| formula | space group | case | functional | remark | result |
|---|---|---|---|---|---|
| SrIn2SnO6 | R3 | Ga substituting for Sn, 1 in 4 | GGA-PBEsol | - | calculated widest band gap in the vicinity of the Fermi level 1.435 eV; calculated occupied-unoccupied gap 0.000 eV |
| YInSe3 | P21/m | (010)-oriented surface, 4.1 Å film | HSE | - | electron affinity (EA) 3.81 eV |
| V3Te2 | I4/mmm | sheet, 2 layers | r2SCAN+D3(BJ) | - | calculated electronic band gap 0.00 eV |
| MnGaGe | P4/nmm | Cu substituting for Ge, 1 in 8 | r²SCAN | - | D(E) averaged from about 0.4 eV below to about 0.4 eV above EF 0.433 states/eV per atom; spin polarization near the Fermi level -21.30 %; highest spin magnetic moment among all atomic sites 3.511 μB |
| germanium monoselenide | - | Al at the Ge position in a sheet, 11.1% Al | DFT-LDA | doubtful | WF 3.80 eV |
| Y6UO12 | R-3 | N at the O position (4-fold site), 1 in 24 | GGA-PBEsol | - | unit cell dimension a 9.882 angstrom; unit-cell edge length c 9.323 angstrom; average bond length at the dopant site (4 nearest neighbors) 2.286 angstrom; atomic volume change ΔΩ/Ω0 0.253 % |
| V2MoCr | Fm-3m | - | HSE03 | - | D(E) averaged from about 0.4 eV below to about 0.4 eV above EF 0.818 states/eV per atom |
| BaSrCuSb | F-43m | - | PET-OMat-S+D3(BJ) (machine-learned potential) | - | volume 31.4 Å3/atom |
| SnSi3C2Ge2 | Fmm2 | neutral Si interstitial, 32-atom cell | r²SCAN | - | maximum change in position of a host atom 1.005 angstrom |
| hexagonal gallium sesquisulfide | - | As at the S position (site 1 of 3), 1 in 18 | WC | doubtful: it includes the strain energy of another functional's geometry | substitutional energy 1.86 eV |
| Hf2Ge | I4/mcm | Na at the Hf position, 1 in 16 | MS0 | doubtful: it includes the strain energy of another functional's geometry | substitutional energy 3.32 eV |
| Ti3CuZn2 | P4/mmm | neutral interstitial H, 24-atom cell, from the pure elements | DFT-LDA | doubtful: it includes the strain energy of another functional's geometry | E_form -0.85 eV |